{"compound": "AsSbY2", "system": "(11-20)-oriented film, about 8 Å thick (on the ordered crystal's own axes)", "method": "DFT-PBEsol", "lattice constant a [Å]": 7.218, "lattice constant b [Å]": 14.07, "mean distance to the nearest neighbour [Å]": 2.841, "height between the outermost atoms [Å]": 6.467}
{"compound": "rutile VO2", "space_group": "P42/mnm", "system": "(100) surface, 4.5 Å film", "method": "DFT-PBEsol", "surface energy [J/m²]": 0.83}
{"compound": "ScCo6Ge6", "space_group": "P6/mmm", "method": "HISS", "density of states within about 0.4 eV of the Fermi level [states/eV per atom]": 0.252}
{"compound": "STe7W4", "space_group": "P3m1", "system": "neutral V_Te (site 7 of 7), 36-atom cell, from the pure elements", "method": "DFT-HSE06", "remark": "doubtful: it includes the strain energy of another functional's geometry", "defect formation energy [eV]": 2.71}
{"compound": "AlCa2NbO6", "space_group": "P2_1/c", "method": "r²SCAN+D3(BJ)", "remark": "doubtful", "hole mass (harmonic mean over directions) [m_e]": 3.698}
{"compound": "U4CoPt3Sn2", "space_group": "Amm2", "method": "DFT-PBEsol", "density of states within about 0.4 eV of the Fermi level [states/eV per atom]": 2.272, "spin polarisation near the Fermi level [%]": 65.22, "largest spin moment on one atom [μB]": 1.540}
{"compound": "Fe4GaHf5(110)", "space_group": "P4/mmm", "system": "8.8 Å film", "method": "DFT-r2SCAN", "calculated band gap [eV]": 0.00}
{"compound": "FeGeMn2N", "space_group": "I4/mcm", "system": "Sn_Ge, 1 in 8", "method": "DFT-PBEsol", "remark": "doubtful", "density of states within about 0.4 eV of the Fermi level [states/eV per atom]": 0.955, "spin polarisation near the Fermi level [%]": -7.55, "net spin moment of the cell [μB]": 4.265, "largest spin moment on one atom [μB]": 1.085}
{"compound": "P2Zn(100)", "space_group": "Pna2_1", "system": "4.6 Å film", "method": "DFT-HSE06", "electron affinity [eV]": 3.12}
{"compound": "Cu5Sn", "space_group": "F-43m", "method": "DFT (LDA)", "density of states within about 0.4 eV of the Fermi level [states/eV per atom]": 0.385}
{"compound": "Br3K2Tl(100)", "space_group": "Immm", "system": "9.3 Å film", "method": "SCAN+rVV10", "ionization potential [eV]": 5.49}
{"compound": "wolframite InO4Ta", "system": "Pd_Ta, 1 in 4", "method": "MS-B86bl", "calculated widest gap near the Fermi level [eV]": 1.667, "calculated gap between filled and empty levels [eV]": 0.148}
{"compound": "O3Te", "space_group": "R-3c", "system": "Ru_Te, 1 in 8", "method": "DFT-r2SCAN", "net spin moment of the cell [μB]": 2.001, "largest spin moment on one atom [μB]": 1.259}
{"compound": "NbO6Sr2Ta", "space_group": "P4/mmm", "system": "neutral Ta_i, 30-atom cell", "method": "DFT-HSE06", "density of states within about 0.4 eV of the Fermi level [states/eV per atom]": 0.214}
{"compound": "Ni3Si2Zn", "space_group": "P6/mmm", "method": "optB88-vdW", "density of states within about 0.4 eV of the Fermi level [states/eV per atom]": 0.417}
{"compound": "BrHSSr(11-20)", "space_group": "P6_3mc", "system": "7.0 Å film", "method": "DFT-r2SCAN", "ionization potential [eV]": 5.57}
{"compound": "orthorhombic BiO4V(010)", "system": "5.9 Å film", "method": "MACE-MPA-0 (machine-learned potential)", "surface energy [J/m²]": 0.24}
{"compound": "Al2Ir3Mn(10-10)", "space_group": "P-3m1", "system": "3.7 Å film", "method": "DFT-HSE06", "remark": "doubtful", "work function [eV]": 4.60}
{"compound": "O6Ru2Sr", "space_group": "P-31m", "system": "Mn_Ru, 1 in 6", "method": "DFT-PBEsol", "remark": "doubtful: the moment doesn't fit the electron count, so bands are partly filled on this k-mesh", "net spin moment of the cell [μB]": 0.557, "largest spin moment on one atom [μB]": 2.166}
{"compound": "AlGa2Zr6", "system": "(10-10)-oriented film, about 13 Å thick (on the ordered crystal's own axes), with Si for the outermost Ga", "method": "N12", "work function [eV]": 3.31}
{"compound": "RhPt3In", "space_group": "Cmcm", "method": "MACE-MPA-0 (machine-learned potential)", "lowest optical phonon at the zone centre (negative if imaginary) [cm⁻¹]": 55.75}
{"compound": "NiAuSn6", "space_group": "C2/m", "method": "DFT-PBEsol", "bulk modulus [GPa]": 70}
{"compound": "Ag2AuSn(100)", "space_group": "I-4m2", "system": "8.6 Å film", "method": "r²SCAN+rVV10", "work function [eV]": 4.50}
{"compound": "GePd4Pt2Si2", "space_group": "P1", "system": "neutral V_Si (site 2 of 2), 27-atom cell", "method": "DFT-r2SCAN", "mean outward shift of the defect site's first shell of neighbours [Å]": -0.023, "largest shift of a host atom [Å]": 0.776}